First-principles data

PBEsol+DMFT run on nickel phosphide (Ni8P) (I4/mmm), Ni-site Pt (next to 11 Ni and 1 P), substitution level 1/24 finished: maximum long-time d-shell magnetic moment in the paramagnetic phase = 0.234 μB, largest instantaneous d-shell magnetic moment = 1.035 μB
HSE06 hybrid DFT run on YGa4Al intermetallic (Pmma), neutral vacant Ga site (next to 4 Al, 6 Ga and 2 Y), calculated in a cell of 48 atoms finished: density of states within about 0.4 eV of the Fermi energy = 0.313 states/eV per atom
DFT (PBEsol) run on Y4IrIn intermetallic (F-43m), Ir-site Co, substitution level 1/4 finished: density of states within about 0.4 eV of the Fermi energy = 0.852 states/eV per atom
r2SCAN meta-GGA run on scandium manganese gallium germanide (ScMn6GaGe5) (P-6m2), neutral Mn on the Ge site (site 3 of 4), calculated in a cell of 39 atoms finished: average outward relaxation of the first-neighbor shell around the defect = 0.089 angstrom, largest displacement of a host atom = 0.110 angstrom